We ran DFT-r2SCAN on Mg5Ag5Zn2 (space group C2/m, no. 12) and found that its density of states within about 0.4 eV of the Fermi energy is 0.278 states/eV per atom.
We ran DFT-PBEsol on a Cu substitutional on Co (CuCo) in Ta4RhCo (space group P4/mcc, no. 124) (on 1 of 4 sublattice sites) and found that its density of states within about 0.4 eV of the Fermi energy is 0.852 states/eV per atom.
We ran r²SCAN+SOC on Mg3Au2Zn (space group P4/mmm, no. 123) and found that its density of states within about 0.4 eV of the Fermi energy is 0.274 states/eV per atom.
We ran PET-OMat-S (machine-learned potential) on a neutral Mg-on-Ca antisite defect (MgCa) in Ca4Mg (space group I4/m, no. 87) (in the calcium-rich limit, using a cell of 25 atoms) and found that its formation enthalpy is 0.1 eV.
We ran r²SCAN+D3(BJ) on a neutral H vacancy (site 1 of 2) in HfSeH2 (space group R3m) (32-atom cell, from the pure elements) (remark: doubtful: it includes the strain energy of another functional's geometry) and found that its formation enthalpy is 0.8 eV.
We ran LDA (VWN) on Sr3PtAl3Sn2 (space group P-62m) and found that its density of states within about 0.4 eV of the Fermi energy is 0.462 states/eV per atom.
When sodium peroxide (NaO) (space group P6_3/mmc, no. 194) is calculated with DFT-r2SCAN, the computed energy band gap is 2.4 eV.
When the (110) surface of ScHfCoZn (space group P4mm) (4.5 Å film) is calculated with r²SCAN+rVV10, the electron work function is 3.9 eV.
We ran rev-vdW-DF2 on InGa2Se3 (space group C2/m, no. 12) and found that its formation enthalpy is -0.5 eV atom⁻¹.
When a neutral Cd-site vacancy (VCd) (site 2 of 2) in Mg2Cd2ZnTe5 (space group Cm, no. 8) (supercell size: 40 atoms) is calculated with DFT-r2SCAN, the average outward movement of the atoms coordinating the defect site is -0.205 Å and the maximum change in position of a host atom is 0.251 Å.
When a neutral vanadium-on-Se antisite defect (7-fold site) in V4SbSe8 (space group I-4m2, no. 119) (pure-element reservoirs, 26-atom supercell) is calculated with DFT-r2SCAN (remark: doubtful: it includes the strain energy of another functional's geometry), the formation enthalpy is 0.7 eV.
When FeCoNi3 (space group Cm, no. 8) is calculated with DFT-HSE06, the computed energy band gap is 0.0 eV.
We ran r²SCAN+rVV10 on a neutral Te-on-Se antisite (site 1 of 2) in MoSeTe (space group P-3m1) (36-atom cell) and found that its average outward movement of the atoms coordinating the defect site is 0.079 Å and its maximum change in position of a host atom is 0.086 Å.
When a Sr substitutional on Y (SrY) in YB2C2 (space group I4/mcm, no. 140) (on 1 of 8 sublattice sites) is calculated with WC (remark: doubtful: it includes the strain energy of another functional's geometry), the substitution energy E_sub is 1.1 eV.
When LaIr2PdAl4 (space group R-3m, no. 166) is calculated with PET-OMAD-S (machine-learned potential), the elastic stiffness coefficient c44 is 58.01 GPa, the isotropic Poisson ratio (VRH) is 0.282, the vL (polycrystal) is 4.681 km s⁻¹, the vt (polycrystal) is 2.580 km s⁻¹ and the Debye temperature from elastic constants is 331.5 K.
We ran DFT-HSE06 on a (11-20)-oriented 211 MAX phase Ta2AlC surface (7.7 Å slab) and found that its electron work function is 3.7 eV.
We ran SOGGA on a Te substitutional on Cu (TeCu) (site 2 of 2) in Cu3AsS4 (space group Pmn2_1, no. 31) (on 1 of 12 sublattice sites) and found that its density of states within about 0.4 eV of the Fermi energy is 0.308 states/eV per atom.
When a slab model of the (11-20) surface of TiAuAl (around 11 angstroms thick, outermost aluminum swapped out for gallium) is calculated with v2-sregTM, the net magnetization is 0.1 Bohr magnetons per atom.
We ran r²SCAN+D3(BJ)-ATM on the (010) surface of GeSiO4 (space group Cmmm) (12.3 Å film) and found that its ionization potential is 8.1 eV.
When a neutral Sr-on-Cd antisite defect (SrCd) in K2SrCd2O4 (space group C2/m, no. 12) (supercell size: 27 atoms) is calculated with DFT-HSE06, the computed widest band gap in the vicinity of the Fermi level is 2.623 eV and the computed occupied-unoccupied gap is 2.623 eV.
We ran SevenNet-l3i5 (machine-learned potential) on a neutral Fe-on-Co antisite defect (FeCo) in BaFeCoP2 (space group I-4m2, no. 119) (pure-element reservoirs, 25-atom supercell) and found that its formation enthalpy is -0.2 eV.
When Ce2SO3 (space group Pn-3m) is calculated with DFT-PBEsol, the mh* (harmonic average over directions) is 1.187 mₑ and the maximum zone-centre phonon frequency ω_max of the modelled cell is 443.4 cm-1.
When a Si substitutional on P (SiP) (site 1 of 2) in Al3P2Sb (space group P3m1, no. 156) (on 1 of 18 sublattice sites) is calculated with DFT-r2SCAN, the unit-cell edge length a is 4.020 Å, the unit-cell parameter c is 10.00 Å, the ⟨d⟩ from the doped site to its 4 NNs is 2.412 Å and the ΔV/V (per-atom volumes) is 0.206 %.
When a neutral Sb vacancy (3-fold site) in InSb2Se3 (space group P-3m1) (48-atom cell) is calculated with HSE06+D3(BJ) (remark: doubtful), the net spin magnetic moment per cell is 0.500 μ_B and the max. atomic spin moment ms is 0.072 μ_B.
We ran HSE12s on the (11-20) surface of Zr2Ga (space group P63/mmc) (9.6 Å film) and found that its density of states within about 0.2 eV of the Fermi energy is 0.851 states/eV per atom.
We ran DFT-r2SCAN on a Cd substitutional on In (CdIn) (site 7 of 7) in In7AsSb6 (space group Cm, no. 8) (on 1 of 21 sublattice sites) and found that its unit-cell edge length a is 7.946 Å, its cell length b is 4.586 Å, its unit-cell parameter c is 26.39 Å, its ⟨d⟩ from the doped site to its 4 NNs is 2.763 Å and its ΔV/V (per-atom volumes) is -0.250 %.
When Cu3GeO4 (space group Pmn2_1, no. 31) is calculated with DFT-HSE06 (remark: doubtful), the computed energy band gap is 0.5 eV.
We ran DFT-PBEsol on a neutral Ba-site vacancy (VBa) in Ba2CaCr2O6 (space group I4/mmm, no. 139) (supercell size: 44 atoms) and found that its net spin magnetic moment per cell is 22 μ_B and its max. atomic spin moment ms is 2.247 μ_B.
We ran DFT-HSE06 on Ti3MoC3 (space group Cmcm, no. 63) and found that its density of states within about 0.4 eV of the Fermi energy is 0.255 states/eV per atom.
When ZnTa2N4 (space group Fd-3m, no. 227) is calculated with GW (G0W0@r²SCAN), the computed energy band gap is 0.8 eV.
We ran DFT-PBEsol on YGaAl2 (space group P4/mmm, no. 123) and found that its density of states within about 0.4 eV of the Fermi energy is 0.334 states/eV per atom.
We ran DFT-r2SCAN on a (10-10)-oriented Rh2NiIn3 surface (space group P-3m1, no. 164) (7.8 Å slab) and found that its electron work function is 4.5 eV.